Within r2SCAN+rVV10, the (100) facet of monoclinic magnesium amidoborane monoammoniate (P21/c) (terminated by a half-occupied layer of H, with a half-occupied layer of H, N, a half-occupied layer of H and B beneath) is found to have a cleavage energy of 22.1 meV/Å² and a tensile surface stress averaged over directions of -0.1 N/m.
The (0001) surface of SiH (P-3m1) (ending in H over Si) was studied in r2SCAN+rVV10, where its cleavage energy equals 10.1 meV/Å² and its tensile surface stress averaged over directions equals 0.1 N/m.
The (001) facet of tetragonal Ba2O (P4/nmm) (Ba-terminated, with O beneath) was studied in r2SCAN+rVV10, where its cleavage energy equals 30.6 meV/Å² and its tensile surface stress averaged over directions equals 0.3 N/m.
The (0001) facet of hexagonal CuSr (P63/mmc) (Sr-terminated, with 2 Cu beneath) was studied in r2SCAN+rVV10, where its cleavage energy equals 48.1 meV/Å² and its tensile surface stress averaged over directions equals -0.2 N/m.
The (001) facet of orthorhombic Bi4Ni2Mg (Cmcm) (terminated by 2 Bi, with MgNi2 beneath) was studied in r2SCAN+rVV10, where its cleavage energy equals 37.9 meV/Å² and its tensile surface stress averaged over directions equals 0.5 N/m.
Within r2SCAN+rVV10, the (001) surface of NiPSe3 (C2/m) (ending in 3 Se over P) is found to have a cleavage energy of 19.2 meV/Å² and a tensile surface stress averaged over directions of 0.0 N/m.
The (100) facet of monoclinic WO9S2 (P21/c) (O-terminated, with O beneath) was studied in r2SCAN+rVV10, where its cleavage energy equals 15.8 meV/Å² and its tensile surface stress averaged over directions equals 0.0 N/m.
Within r2SCAN+rVV10, the (20-1) facet of monoclinic Sb2AsSe2 (C2/m) (Sb-terminated, with SbAsSe beneath) is found to have a cleavage energy of 33.5 meV/Å² and a tensile surface stress averaged over directions of 0.0 N/m.
The (01-1) surface of Co(C4H6N8)(N3)2 (P-1) (ending in HN3 over CHN3) was studied in r2SCAN+rVV10, where its cleavage energy equals 24.3 meV/Å², its filled surface states above valence top equals 0.28 eV and its tensile surface stress averaged over directions equals 0.1 N/m.
Within r2SCAN+rVV10, the (0001) surface of Ge2O3 (R-3) (ending in Ge over 3 O) is found to have a cleavage energy of 17.6 meV/Å² and a tensile surface stress averaged over directions of 0.0 N/m.
Within r2SCAN+rVV10, the (001) surface of USb2O6 (C2/m) (ending in O over Sb) is found to have a cleavage energy of 36.8 meV/Å² and a tensile surface stress averaged over directions of 0.0 N/m.
Within r2SCAN+rVV10, the (0001) surface of ScSb3Te6 (R-3m) (ending in Te over 3 Te) is found to have a cleavage energy of 19.0 meV/Å² and a tensile surface stress averaged over directions of 0.1 N/m.
The (0001) facet of rhombohedral Bi2CaO4 (R-3m) (Bi-terminated, with O beneath) was studied in r2SCAN+rVV10, where its cleavage energy equals 18.0 meV/Å² and its tensile surface stress averaged over directions equals 0.1 N/m.
The (0001) facet of trigonal In2Bi2Te5 (P-3m1) (Te-terminated, with In beneath) was studied in r2SCAN+rVV10, where its cleavage energy equals 20.9 meV/Å² and its tensile surface stress averaged over directions equals 0.2 N/m.
The (0001) facet of trigonal Sb2S (P-3m1) (Sb-terminated, with Sb and S beneath) was studied in r2SCAN+rVV10, where its cleavage energy equals 29.5 meV/Å² and its tensile surface stress averaged over directions equals 1.0 N/m.
The (001) facet of tetragonal germanium disulfide (P42/nmc) (S-terminated, with Ge beneath) was studied in r2SCAN+rVV10, where its cleavage energy equals 19.4 meV/Å² and its tensile surface stress averaged over directions equals 0.1 N/m.
The (0001) facet of hexagonal molybdenum disulphide (P63/mmc) (S-terminated, with Mo beneath) was studied in r2SCAN+rVV10, where its cleavage energy equals 15.8 meV/Å² and its tensile surface stress averaged over directions equals 0.0 N/m.
Within r2SCAN+rVV10, the (0001) facet of trigonal Bi2Sr5Te2S6 (P-3m1) (Te-terminated, with Bi beneath) is found to have a cleavage energy of 18.3 meV/Å² and a tensile surface stress averaged over directions of 0.1 N/m.
The (0001) surface of SnSe2 (R-3m) (ending in Se over Sn) was studied in r2SCAN+rVV10, where its cleavage energy equals 16.8 meV/Å² and its tensile surface stress averaged over directions equals 0.1 N/m.
Within r2SCAN+rVV10, the (001) surface of MoTe2 (Cmce) (ending in Te over Mo, pattern: 2 of 2 that end so) is found to have a cleavage energy of 21.1 meV/Å² and a tensile surface stress averaged over directions of 0.1 N/m.
Within r2SCAN+rVV10, the (10-1) facet of triclinic tellurium dioxide (P-1) (O-terminated, with Te beneath) is found to have a cleavage energy of 35.1 meV/Å² and a tensile surface stress averaged over directions of 0.0 N/m.
The (001) facet of orthorhombic Nb2PS10 (P21212) (S-terminated, with 2 S beneath) was studied in r2SCAN+rVV10, where its cleavage energy equals 14.8 meV/Å² and its tensile surface stress averaged over directions equals 0.1 N/m.
Within r2SCAN+rVV10, the (0001) surface of CrGeTe3 (R-3) (ending in 3 Te over Ge) is found to have a cleavage energy of 19.5 meV/Å² and a tensile surface stress averaged over directions of 0.1 N/m.
The (0001) facet of rhombohedral Sc2CF2 (R-3m) (F-terminated, with Sc beneath) was studied in r2SCAN+rVV10, where its cleavage energy equals 18.0 meV/Å² and its tensile surface stress averaged over directions equals 0.1 N/m.
The (100) surface of TeSe2 (C2/m) (ending in Se over Te) was studied in r2SCAN+rVV10, where its cleavage energy equals 16.8 meV/Å² and its tensile surface stress averaged over directions equals 0.0 N/m.
Within r2SCAN+rVV10, the (010) surface of TaNiS5 (Cmcm) (ending in S over 4 S) is found to have a cleavage energy of 21.6 meV/Å² and a tensile surface stress averaged over directions of 0.1 N/m.
Within r2SCAN+rVV10, the (0001) facet of trigonal Bi2SbSe3 (P-3m1) (Se-terminated, with Bi, Se, Bi, Se and Sb beneath) is found to have a cleavage energy of 19.0 meV/Å² and a tensile surface stress averaged over directions of 0.1 N/m.
Within r2SCAN+rVV10, the (100) facet of monoclinic SnSiS3 (P21/c) (terminated by a half-occupied layer of S, with Si beneath) is found to have a cleavage energy of 19.6 meV/Å² and a tensile surface stress averaged over directions of 0.0 N/m.
The (001) facet of epsilon-molybdenum(VI) oxide (O-terminated, with Mo beneath) was studied in r2SCAN+rVV10, where its cleavage energy equals 26.6 meV/Å² and its tensile surface stress averaged over directions equals 0.4 N/m.
Within r2SCAN+U+rVV10, the (100) surface of MnPdO4 (C2/m) (ending in 2 O over MnPd) is found to have a cleavage energy of 25.7 meV/Å² and a tensile surface stress averaged over directions of 0.2 N/m.
Within r2SCAN+rVV10, the (0001) surface of HgGa2Se2 (R-3m) (ending in half a plane of Hg over Se) is found to have a cleavage energy of 35.2 meV/Å² and a tensile surface stress averaged over directions of -0.2 N/m.
The (0001) facet of rhombohedral Pt3MnSe8 (R-3m) (terminated by 4 Se, with MnPt3 beneath) was studied in r2SCAN+rVV10, where its cleavage energy equals 21.3 meV/Å² and its tensile surface stress averaged over directions equals 0.1 N/m.